ordered Hf0.5Ti0.5SSe (space group P3m1) by DFT (LDA) → V/N 21 Å³/atom